ωB97M-V/SMD//B3LYP-D4 run on aqueous WO2(OH)-OWO2OH + F⁻ reaction (W–O cleavage, WO3 cluster model), plus 6 explicit H2O, etchant conc. 1 M, route beginning with attachment of the incoming group to the metal (remark: this method missed its lab check; the metal has fewer neighbors than in many solids, so may react far more easily than its film; the metal may hold too few waters; ωB97M-V's barriers on metals are below measured ones; forms with a further bridge, which can be much lower, were left out) finished: Gibbs energy of activation at 25 °C taken as the largest increase from the reactants or any preceding minimum = 46.0 kJ/mol, log10 of the Eyring rate constant per bond (s⁻¹) at 25 °C and 1 M etchant = 4.7
r²SCAN-D4/SMD//B3LYP-D4 run on Si-O bond breaking in the organosilicate low-k cluster Si(CH3)(OH)2-OSi(OH)3 by HO2⁻ in aqueous solution, the O-O bond of HO2⁻ staying intact, explicit solvation by 3 further H2O, 1 mol dm⁻³ etchant, by an associative mechanism (remark: this method missed its lab check) finished: Gibbs energy of activation at 25 °C taken as the largest increase from the reactants or any preceding minimum = 70.7 kJ/mol, log10 of the Eyring rate constant per bond (s⁻¹) at 25 °C and 1 M etchant = 0.4
LC-ωPBE-D3(BJ)/SMD//B3LYP-D4 run on the aqueous cleavage of the Si-O bond of Si(CH2CH2CF3)(CH3)2-OSiH3 (a cluster model of a silylated oxide or low-k film) by F⁻, 3 further explicit waters, etchant at 1 mol/L, associative path (remark: this method missed its lab check) finished: Gibbs energy of activation at 25 °C taken as the largest increase from the reactants or any preceding minimum = 97.1 kJ/mol, log10 of the Eyring rate constant per bond (s⁻¹) at 25 °C and 1 M etchant = -4.2
r²SCAN-D4/SMD//B3LYP-D4 run on aqueous Ti(OH)3-OTi(OH)3 + HF2⁻ reaction (Ti–O cleavage, TiO2 cluster model), 1 explicit waters added, 1 mol/L etchant, incoming group attaches to the metal first (remark: this method missed its lab check; the metal has fewer neighbors than in many solids, so may react far more easily than its film; the metal may hold too few waters; with so few waters the barrier may be far off; ωB97M-V's barriers on metals are below measured ones; forms with a further bridge, which can be much lower, were left out) finished: Gibbs energy of activation at 25 °C taken as the largest increase from the reactants or any preceding minimum = 48.0 kJ/mol, log10 of the Eyring rate constant per bond (s⁻¹) at 25 °C and 1 M etchant = 4.4
PBE0-D3(BJ)/SMD//B3LYP-D4 run on H3PO4-induced Ta–N bond rupture in the oxidized tantalum nitride surface model TaO(OH)2-NHTaO(OH)2 under aqueous conditions, extra explicit H2O: 3, etchant: 1 mol/L, path: alternative to lowest found, mechanism: metal binds incoming group first (remark: this method missed its lab check; the metal has fewer neighbors than in many solids, so may react far more easily than its film; the metal may hold too few waters; ωB97M-V's barriers on metals are below measured ones; forms with a further bridge, which can be much lower, were left out) finished: Gibbs energy of activation at 25 °C taken as the largest increase from the reactants or any preceding minimum = 57.1 kJ/mol
r²SCAN-D4/SMD//B3LYP-D4 run on the aqueous cleavage of the Ta-O bond of TaO(OH)2-OTaO(OH)2 (a cluster model of Ta2O5) by Cl⁻, 3 further explicit waters, etchant at 1 mol/L, an alternative to the lowest path found, a path on which the metal first binds the new group (remark: this method missed its lab check; the metal has fewer neighbors than in many solids, so may react far more easily than its film; the metal may hold too few waters; ωB97M-V's barriers on metals are below measured ones; forms with a further bridge, which can be much lower, were left out) finished: Gibbs energy of activation at 25 °C taken as the largest increase from the reactants or any preceding minimum = 65.0 kJ/mol
r²SCAN-D4/SMD//B3LYP-D4 run on aqueous-phase oxidation of Si(OSiH3)(OH)2-CH3 at its Si-C bond by H2O2 with F⁻ anion (cluster model of a low-k organosilicate), +3 explicit H2O, [preassociated etchant] = 1 M, stepwise oxidation (remark: this method missed its lab check) finished: Gibbs energy of activation at 25 °C taken as the largest increase from the reactants or any preceding minimum = 106.0 kJ/mol, log₁₀(k_TST/s⁻¹) per bond (25 °C, [preassociated etchant] = 1 M) = -5.8
ωB97M-V/SMD//B3LYP-D4 run on breaking of the Si-P bond of Si(OH)3-PH2 by H2O in water, with Si(OH)3-PH2 as a cluster model of P-doped silicon, 3 additional explicit water molecules, pure water, associative mechanism (remark: this method missed its lab check) finished: Gibbs energy of activation at 25 °C taken as the largest increase from the reactants or any preceding minimum = 86.9 kJ/mol, lg(k/s⁻¹) per bond from Eyring theory in pure H2O at 25 °C = -2.4
ωB97M-V/SMD//B3LYP-D4 run on aqueous Si–N bond cleavage in Si(NH2)F2-N(SiH3)2 (Si3N4 cluster model) by H2O with the assistance of H3PO4, explicit solvation by 3 further H2O, 1 mol dm⁻³ etchant, by an associative mechanism (remark: this method missed its lab check; probably overstates the barrier, as another protonated group would leave first; another of the molecules may react from a side branch more easily; ωB97M-V's Si-N barriers are far below those from measured etch rates) finished: Gibbs energy of activation at 25 °C taken as the largest increase from the reactants or any preceding minimum = 50.9 kJ/mol, log10 of the Eyring rate constant per bond (s⁻¹) at 25 °C and 1 M etchant = 3.9
PBE0-D3(BJ)/SMD//B3LYP-D4 run on aqueous cleavage of the Si-N bond of the silicon oxynitride cluster model Si(OSiH3)2(NH2)-NHSiH3 by F⁻ with NH4⁺, explicit solvation by 3 extra waters, 1 molar etchant in preassociated form, associative channel (remark: this method missed its lab check; ωB97M-V's Si-N barriers are far below those from measured etch rates) finished: Gibbs energy of activation at 25 °C taken as the largest increase from the reactants or any preceding minimum = 47.7 kJ/mol, log₁₀(k_TST/s⁻¹) per bond (25 °C, [preassociated etchant] = 1 M) = 4.4
ωB97M-V/SMD//B3LYP-D4 run on aqueous cleavage of the Ge-Si bond of Ge(OH)2-Si on an edge of a ten-atom cage cut from silicon and capped with H, as on a (100) face, with Si elsewhere (a cluster model of SiGe) by HF, explicit solvation by 3 further H2O, 1 mol dm⁻³ etchant, by an associative mechanism (remark: this method missed its lab check; ωB97M-V's barriers for Ge and SiGe are far above those from measured etch rates) finished: Gibbs energy of activation at 25 °C taken as the largest increase from the reactants or any preceding minimum = 128.7 kJ/mol, log10 of the Eyring rate constant per bond (s⁻¹) at 25 °C and 1 M etchant = -9.7, log_10 of the per-bond second-order Eyring rate constant (M⁻¹ s⁻¹) at 25 °C in the dilute limit = -9.7
ωB97M-V/C-PCM//B3LYP-D4 run on the aqueous cleavage of the Ge-Si bond of Ge(SiH3)2(OH)-SiH3 (a cluster model of SiGe) by HF with H3O⁺, 3 further explicit waters, etchant at 1 mol/L, its parts already together, an alternative to the lowest path found, dissociative path (remark: this method missed its lab check; rough, as a constrained structure stands in for a saddle; ωB97M-V's barriers for Ge and SiGe are far above those from measured etch rates) finished: Gibbs energy of activation at 25 °C taken as the largest increase from the reactants or any preceding minimum = 176.8 kJ/mol
ωB97M-V/SMD//B3LYP-D4 run on Si–N bond scission by N(CH3)4⁺/OH⁻ in water for the Si(NH2)F2-NHSiH3 cluster model of silicon nitride, 3 extra explicit H2O, [preassociated etchant] = 1 M, associative alternative to the lowest-energy path found (remark: this method missed its lab check; ωB97M-V's Si-N barriers are far below those from measured etch rates) finished: Gibbs energy of activation at 25 °C taken as the largest increase from the reactants or any preceding minimum = 61.1 kJ/mol
ωB97M-V/C-PCM//B3LYP-D4 run on Ge-H oxidation of Ge(GeH3)(OH)2-H (Ge cluster model) by H2O2(aq), stepwise oxidation mechanism, 3 additional explicit waters, etchant concentration 1 mol/L (remark: this method missed its lab check; ωB97M-V's barriers for Ge and SiGe are far above those from measured etch rates) finished: Gibbs energy of activation at 25 °C taken as the largest increase from the reactants or any preceding minimum = 142.1 kJ/mol, log10 of the Eyring rate constant per bond (s⁻¹) at 25 °C and 1 M etchant = -12.1
DLPNO-CCSD(T)/CBS//B3LYP-D4 plus ωB97M-V/SMD solvation run on Si-Ge bond oxidation in an aqueous medium with H2O2 as the oxidizing agent (SiGe represented by a SiH2(GeH3)-GeH3 cluster), 1 further explicit water, etchant at 1 mol/L, an alternative to the lowest path found, multistep oxidation (remark: this method missed its lab check; ωB97M-V's barriers for Ge and SiGe are far above those from measured etch rates) finished: Gibbs energy of activation at 25 °C taken as the largest increase from the reactants or any preceding minimum = 156.4 kJ/mol
LC-ωPBE-D3(BJ)/SMD//B3LYP-D4 run on Si–N bond cleavage by aqueous H2F3⁻ in the silicon nitride cluster model Si(NH2)(OH)2-NHSiH3, explicit solvation by 3 further H2O, 1 mol dm⁻³ etchant, by an associative mechanism (remark: this method missed its lab check; probably overstates the barrier, as another protonated group would leave first; ωB97M-V's Si-N barriers are far below those from measured etch rates) finished: Gibbs energy of activation at 25 °C taken as the largest increase from the reactants or any preceding minimum = 39.1 kJ/mol, log10 of the Eyring rate constant per bond (s⁻¹) at 25 °C and 1 M etchant = 5.9
r²SCAN-D4/SMD//B3LYP-D4 run on the aqueous cleavage of the Si-Ge bond of Si(GeH3)(SiH3)(OH)-GeH3 (a cluster model of SiGe) by HF, 3 further explicit waters, etchant at 1 mol/L, associative path (remark: this method missed its lab check; ωB97M-V's barriers for Ge and SiGe are far above those from measured etch rates) finished: Gibbs energy of activation at 25 °C taken as the largest increase from the reactants or any preceding minimum = 72.6 kJ/mol, log10 of the Eyring rate constant per bond (s⁻¹) at 25 °C and 1 M etchant = 0.1
LC-ωPBE-D3(BJ)/SMD//B3LYP-D4 run on aqueous cleavage of the Hf-O bond of Hf(OH)3-OY(OH)2(H2O) (a cluster model of doped or mixed HfO2) by F⁻, plus 3 explicit H2O, etchant conc. 1 M, route beginning with attachment of the incoming group to the metal (remark: this method missed its lab check; the metal has fewer neighbors than in many solids, so may react far more easily than its film; the metal may hold too few waters; ωB97M-V's barriers on metals are below measured ones; forms with a further bridge, which can be much lower, were left out) finished: Gibbs energy of activation at 25 °C taken as the largest increase from the reactants or any preceding minimum = 50.4 kJ/mol, log10 of the Eyring rate constant per bond (s⁻¹) at 25 °C and 1 M etchant = 4.0
ωB97M-V/C-PCM//B3LYP-D4 run on reaction of HCl with AlCl2(H2O)–AsH2 (model compound for AlAs) that cleaves the Al–As linkage in aqueous solution, microsolvated by 3 additional waters, 1 M etchant with its components preassociated, direct no-adduct channel other than the lowest identified (remark: this method missed its lab check; the metal has fewer neighbors than in many solids, so may react far more easily than its film; the metal may hold too few waters; ωB97M-V's barriers on metals are below measured ones) finished: Gibbs energy of activation at 25 °C taken as the largest increase from the reactants or any preceding minimum = 60.2 kJ/mol
ωB97M-V/SMD//B3LYP-D4 run on Si-O scission of Si(CH2OH)(OH)2-OSiH3 by H2O in pure water, modelling a low-k film or a silane-derived monolayer, 3 additional explicit water molecules, pure water, associative mechanism (remark: this method missed its lab check) finished: Gibbs energy of activation at 25 °C taken as the largest increase from the reactants or any preceding minimum = 81.2 kJ/mol, lg(k/s⁻¹) per bond from Eyring theory in pure H2O at 25 °C = -1.4
PBE0-D3(BJ)/SMD//B3LYP-D4 run on reaction of HBr with Al(OH)2(H2O)–OAl(OH)2(H2O) (model compound for Al2O3) that cleaves the Al–O linkage in aqueous solution, microsolvated by 3 additional waters, etchant at 1 mol L⁻¹ with its components already associated, alternative to the lowest-energy path found, new group first adds to the metal (remark: this method missed its lab check; the vibrations don't confirm a saddle; the metal has fewer neighbors than in many solids, so may react far more easily than its film; the metal may hold too few waters; ωB97M-V's barriers on metals are below measured ones; forms with a further bridge, which can be much lower, were left out) finished: Gibbs energy of activation at 25 °C taken as the largest increase from the reactants or any preceding minimum = 58.3 kJ/mol
ωB97M-V/SMD//B3LYP-D4 run on wet hydrolysis step breaking the Si–C bond of Si(OH)3–CF3, a low-k film cluster model with or without prior plasma exposure, 3 additional explicit water molecules, pure water, associative pathway, not the lowest one found (remark: this method missed its lab check) finished: Gibbs energy of activation at 25 °C taken as the largest increase from the reactants or any preceding minimum = 93.1 kJ/mol
LC-ωPBE-D3(BJ)/SMD//B3LYP-D4 run on breaking by water, helped by H3PO4, of the Si-Si bond of an edge SiH(OH)-Si on a ten-atom silicon cage capped with H (a (100)-face cluster model of silicon), in aqueous solution, 3 additional explicit H₂O, etchant at 1 mol L⁻¹, alternative pathway (direct, no adduct) rather than the lowest found (remark: this method missed its lab check) finished: Gibbs energy of activation at 25 °C taken as the largest increase from the reactants or any preceding minimum = 115.6 kJ/mol
ωB97M-V/SMD//B3LYP-D4 run on aqueous cleavage of the Si-H bond of SiH2(CH3)-H (a cluster model of hydrogen-rich SiC or SiCO) by HF, adduct-free direct pathway, 1 M etchant, 3 added explicit waters (remark: this method missed its lab check) finished: Gibbs energy of activation at 25 °C taken as the largest increase from the reactants or any preceding minimum = 97.6 kJ/mol, log10 of the Eyring rate constant per bond (s⁻¹) at 25 °C and 1 M etchant = -4.3, log_10 of the per-bond second-order Eyring rate constant (M⁻¹ s⁻¹) at 25 °C in the dilute limit = -4.3
ωB97M-V/SMD//B3LYP-D4 run on the aqueous cleavage of the Si-Si bond of SiF2-Si on an edge of a ten-atom cage cut from silicon and capped with H, as on a (100) face (a cluster model of silicon) by acid hydrolysis with H3O⁺, 3 further explicit waters, etchant at 1 mol/L, a second alternative to the lowest path found, direct path with no adduct (remark: this method missed its lab check; probably too high, as the hydronium must stay beside the bond) finished: Gibbs energy of activation at 25 °C taken as the largest increase from the reactants or any preceding minimum = 135.3 kJ/mol
PBE0-D3(BJ)/SMD//B3LYP-D4 run on the aqueous cleavage of the Sn-N bond of SnF3-NHSn(OH)3 (a cluster model of the oxidised surface of a nitride of Sn) by HF2⁻, 3 further explicit waters, etchant at 1 mol/L, an alternative to the lowest path found, a path on which the metal first binds the new group (remark: this method missed its lab check; the metal has fewer neighbors than in many solids, so may react far more easily than its film; the metal may hold too few waters; ωB97M-V's barriers on metals are below measured ones; forms with a further bridge, which can be much lower, were left out) finished: Gibbs energy of activation at 25 °C taken as the largest increase from the reactants or any preceding minimum = 128.1 kJ/mol
PBE0-D3(BJ)/SMD//B3LYP-D4 run on the aqueous oxidation of the Ge-Si bond of Ge(SiH3)2(OH)-SiH3 (a cluster model of SiGe) by H2O2 with HF, 3 further explicit waters, etchant at 1 mol/L, its parts already together, multistep oxidation (remark: this method missed its lab check; ωB97M-V's barriers for Ge and SiGe are far above those from measured etch rates) finished: Gibbs energy of activation at 25 °C taken as the largest increase from the reactants or any preceding minimum = 78.2 kJ/mol, log₁₀(k_TST/s⁻¹) per bond (25 °C, [preassociated etchant] = 1 M) = -0.9
ωB97M-V/C-PCM//B3LYP-D4 run on aqueous oxidation of the Si-B bond of SiH2(OH)-BH3⁻ (a cluster model of boron-doped silicon) by H2O2 with NH3, 1 mol dm⁻³ preassociated etchant, 3 further water molecules treated explicitly, oxidation in one elementary step (remark: this method missed its lab check) finished: Gibbs energy of activation at 25 °C taken as the largest increase from the reactants or any preceding minimum = 115.5 kJ/mol, log₁₀(k_TST/s⁻¹) per bond (25 °C, [preassociated etchant] = 1 M) = -7.4
r²SCAN-D4/SMD//B3LYP-D4 run on aqueous cleavage of the Si-Si bond of Si(OH)3-SiH2PH2 (a cluster model of phosphorus-doped silicon) by water, 3 additional explicit water molecules, pure water, associative mechanism (remark: this method missed its lab check) finished: Gibbs energy of activation at 25 °C taken as the largest increase from the reactants or any preceding minimum = 87.4 kJ/mol, lg(k/s⁻¹) per bond from Eyring theory in pure H2O at 25 °C = -2.5
ωB97M-V/SMD//B3LYP-D4 run on wet-etch step in which aqueous OH⁻ breaks the Ge-O bond of the SiGe oxide model Ge(OH)3-OSiH3, no further explicit waters, etchant at 1 mol/L, associative path (remark: this method missed its lab check; with so few waters the barrier may be far off) finished: Gibbs energy of activation at 25 °C taken as the largest increase from the reactants or any preceding minimum = 41.9 kJ/mol, log10 of the Eyring rate constant per bond (s⁻¹) at 25 °C and 1 M etchant = 5.5
ωB97M-V/SMD//B3LYP-D4 run on solution-phase oxidation of the Ge-Ge linkage of GeH(GeH3)2-GeH3 (a molecular cluster representing germanium) by H2O2 together with HF in water, 1 mol dm⁻³ preassociated etchant, 3 further water molecules treated explicitly, oxidation in one elementary step (remark: this method missed its lab check; B3LYP-D4 and ωB97M-V disagree, so the saddle may be misplaced; probably too high, as this functional overestimates saddles with a long O-O bond; ωB97M-V's barriers for Ge and SiGe are far above those from measured etch rates) finished: Gibbs energy of activation at 25 °C taken as the largest increase from the reactants or any preceding minimum = 160.5 kJ/mol, log₁₀(k_TST/s⁻¹) per bond (25 °C, [preassociated etchant] = 1 M) = -15.3
PBE0-D3(BJ)/SMD//B3LYP-D4 run on the aqueous cleavage of the Si-O bond of SiF3-OSi(OH)3 (a cluster model of SiO2) by acid hydrolysis with H3O⁺, 1 further explicit water, etchant at 1 mol/L, an alternative to the lowest path found, associative path (remark: this method missed its lab check; with so few waters the barrier may be far off) finished: Gibbs energy of activation at 25 °C taken as the largest increase from the reactants or any preceding minimum = 105.6 kJ/mol